Calculated properties

Q: What does PET-MAD-S 1.6 (machine-learned potential) give for Rb2Cd2H4ClF (space group I4/mmm)?
A: The average volume per atom is 17.7 Å³/atom.

Q: What does rev-vdW-DF2 give for trigonal SrBa2S3 (space group P-3m1, No. 164)?
A: The calculated band gap Eg is 2.31 eV.

Task: estimate the LDA result for orthorhombic CuAu2SrGe (space group Imm2, No. 44) (remark: doubtful: it includes the strain energy of another functional's geometry).
Answer: formation energy from the elements -0.33 eV/atom

Q: What does optB88-vdW give for β-AuSe?
A: The frequency of the lowest Γ-point optical mode (negative values denote imaginary frequencies) is 54.28 cm-1.

Task: estimate the SevenNet-0 (machine-learned potential) result for Hg5Se4Te (space group R3m) (+2.4% uniaxial strain along [0001]).
Answer: average volume per atom 32.2 Å³/atom

Task: estimate the GGA-PBEsol result for tetragonal RuMo2Nb3 (space group P4/mmm, No. 123).
Answer: resistivity–mean free path product in the basal plane 7.339 10⁻¹⁶ Ω m², ρλ along the c-axis 10.13 10⁻¹⁶ Ω m², Poisson's ratio (Voigt–Reuss–Hill average) 0.348, polycrystalline longitudinal sound velocity 5.944 km s⁻¹, transverse wave speed cT in a polycrystalline solid 2.869 km s⁻¹ and θD from elastic constants 380.7 K

Q: What does LDA give for rhombohedral Ga3InAsP3 (space group R3m, No. 160) (remark: doubtful: it includes the strain energy of another functional's geometry)?
A: The formation energy from the elements is -0.31 eV/atom.

Task: estimate the r²SCAN result for tetragonal SnZnCs2Te4 (space group I-42m, No. 121).
Answer: calculated band gap Eg 1.19 eV

Q: What does GGA-PBEsol give for Cu2Ir (space group Cmcm)?
A: The formation energy from the elements is 0.16 eV/atom.

Q: What does HISS give for HfSnSSe3 (space group P3m1) (at 1.5 GPa)?
A: The calculated min. direct gap is 1.950 eV.

Task: estimate the r²SCAN result for trigonal In2Ti6N (space group P-3m1, No. 164).
Answer: average volume per atom 16.2 Å³/atom

Q: What does HSE give for hexagonal CuLaAs (space group P6_3/mmc, No. 194)?
A: The bulk elastic modulus is 89 GPa.

Task: estimate the optB88-vdW result for orthorhombic InAgSb (space group Ima2, No. 46).
Answer: average volume per atom 25.3 Å³/atom

Q: What does r²SCAN give for MoWPt10 (space group C2/m)?
A: The density of states within about 0.4 eV of the Fermi energy is 0.927 states/eV per atom, the highest phonon frequency at q = 0 for the cell used in the calculation is 188.1 cm-1 and the mixing energy relative to WPt5 and MoPt5 in the Cmmm structure is -0.258 meV per atom.

Task: estimate the HSE result for tetragonal HfBa2Se4 (space group I4/mmm, No. 139) (+1% biaxial strain in the (001) plane).
Answer: calculated min. direct gap 1.405 eV, energy relative to the unstrained structure 2.103 meV per atom and average in-plane stress (tensile positive) 1.053 GPa

Q: What does r²SCAN give for tetragonal BeNaP (space group P4/nmm, No. 129)?
A: The calculated band gap Eg is 1.96 eV.